crystal	symmetry	theory	result
C16H6O10Ti2	I4122	r2SCAN with spin–orbit coupling	valence spin splitting 0.00 meV; conduction spin splitting 5 meV
InSI	Pmmn	r2SCAN with spin–orbit coupling	valence spin splitting 0.00 meV; valence spin splitting coefficient α 0.00 eV Å; conduction spin splitting 0.00 meV; conduction spin splitting coefficient α 0.00 eV Å
C14H10HgN6S2	C2/c	r2SCAN with spin–orbit coupling	valence spin splitting 0.00 meV; valence spin splitting coefficient α 0.00 eV Å; conduction spin splitting 0.00 meV; conduction spin splitting coefficient α 0.00 eV Å
Na2BeCl4 (sodium tetrachloroberyllate)	Pnma	r2SCAN with spin–orbit coupling	valence spin splitting 0.00 meV; valence spin splitting coefficient α 0.00 eV Å; conduction spin splitting 0.00 meV; conduction spin splitting coefficient α 0.00 eV Å
Cs2In2(Te4O10)(TeO3)2	P-1	r2SCAN with spin–orbit coupling	valence spin splitting 0.00 meV; valence spin splitting coefficient α 0.00 eV Å; conduction spin splitting 0.00 meV; conduction spin splitting coefficient α 0.00 eV Å
C12H11CdCl2N5O3	P-1	r2SCAN with spin–orbit coupling	valence spin splitting 0.00 meV; valence spin splitting coefficient α 0.00 eV Å; conduction spin splitting 0.00 meV; conduction spin splitting coefficient α 0.00 eV Å
C10H16MoN6	P-1	r2SCAN with spin–orbit coupling	valence spin splitting 0.00 meV; valence spin splitting coefficient α 0.00 eV Å; conduction spin splitting 0.00 meV; conduction spin splitting coefficient α 0.00 eV Å
C19H15O2P	P-1	r2SCAN with spin–orbit coupling	valence spin splitting 0.00 meV; valence spin splitting coefficient α 0.00 eV Å; conduction spin splitting 0.00 meV; conduction spin splitting coefficient α 0.00 eV Å
Fr2PdP2	Cmcm	r2SCAN with spin–orbit coupling	valence spin splitting 0.00 meV; valence spin splitting coefficient α 0.00 eV Å; conduction spin splitting 0.00 meV; conduction spin splitting coefficient α 0.00 eV Å
NaGeNbO5	C2/c	r2SCAN with spin–orbit coupling	valence spin splitting 0.00 meV; valence spin splitting coefficient α 0.00 eV Å; conduction spin splitting 0.00 meV; conduction spin splitting coefficient α 0.00 eV Å
thallium lead zirconium sulfide Tl2PbZrS4	C2/c	r2SCAN with spin–orbit coupling	valence spin splitting 0.00 meV; valence spin splitting coefficient α 0.00 eV Å; conduction spin splitting 0.00 meV; conduction spin splitting coefficient α 0.00 eV Å
C4H8AsOPS2	P-1	r2SCAN with spin–orbit coupling	valence spin splitting 0.00 meV; valence spin splitting coefficient α 0.00 eV Å; conduction spin splitting 0.00 meV; conduction spin splitting coefficient α 0.00 eV Å
CsTl2ClF2	P2_1/m	r2SCAN with spin–orbit coupling	valence spin splitting 0.00 meV; valence spin splitting coefficient α 0.00 eV Å; conduction spin splitting 0.00 meV; conduction spin splitting coefficient α 0.00 eV Å
tantalum rhodium antimonide Ta4Rh5Sb5	I-4	r2SCAN with spin–orbit coupling	valence spin splitting 4 meV; valence spin splitting coefficient α 0.12 eV Å; conduction spin splitting 18 meV; conduction spin splitting coefficient α 0.25 eV Å
silver niobium molybdenum oxide AgNbMoO6	P-31c	r2SCAN with spin–orbit coupling	valence spin splitting 0.00 meV; valence spin splitting coefficient α 0.00 eV Å; conduction spin splitting 0.00 meV; conduction spin splitting coefficient α 0.00 eV Å
Na4Ru(NO2)6·H2O	C2/c	r2SCAN with spin–orbit coupling	valence spin splitting 0.00 meV; valence spin splitting coefficient α 0.00 eV Å; conduction spin splitting 0.00 meV; conduction spin splitting coefficient α 0.00 eV Å
strontium calcium bismuth oxide Sr2Ca2Bi2O	I4/mmm	r2SCAN with spin–orbit coupling	valence spin splitting 0.00 meV; valence spin splitting coefficient α 0.00 eV Å; conduction spin splitting 0.00 meV; conduction spin splitting coefficient α 0.00 eV Å
GaHPo	Cm	r2SCAN with spin–orbit coupling	valence spin splitting 0.00 meV; valence spin splitting coefficient α 0.06 eV Å; conduction spin splitting 390 meV; conduction spin splitting coefficient α 3.0 eV Å
Sr2SnO2S2	C2/m	r2SCAN with spin–orbit coupling	valence spin splitting 0.00 meV; valence spin splitting coefficient α 0.00 eV Å; conduction spin splitting 0.00 meV; conduction spin splitting coefficient α 0.00 eV Å
strontium bismuth indium selenide Sr2BiInSe5	Cmc2_1	r2SCAN with spin–orbit coupling	valence spin splitting 23 meV; conduction spin splitting 12 meV; conduction spin splitting coefficient α 0.22 eV Å
RbZn2AsH2	Cmcm	r2SCAN with spin–orbit coupling	valence spin splitting 0.00 meV; valence spin splitting coefficient α 0.00 eV Å; conduction spin splitting 0.00 meV; conduction spin splitting coefficient α 0.00 eV Å
CeTeO5	C2/c	r2SCAN with spin–orbit coupling	valence spin splitting 0.00 meV; valence spin splitting coefficient α 0.00 eV Å; conduction spin splitting 0.00 meV; conduction spin splitting coefficient α 0.00 eV Å
C18H16BrNO2	P-1	r2SCAN with spin–orbit coupling	valence spin splitting 0.00 meV; valence spin splitting coefficient α 0.00 eV Å; conduction spin splitting 0.00 meV; conduction spin splitting coefficient α 0.00 eV Å
C11H10N2O3	P2_1/m	r2SCAN with spin–orbit coupling	valence spin splitting 0.00 meV; valence spin splitting coefficient α 0.00 eV Å; conduction spin splitting 0.00 meV; conduction spin splitting coefficient α 0.00 eV Å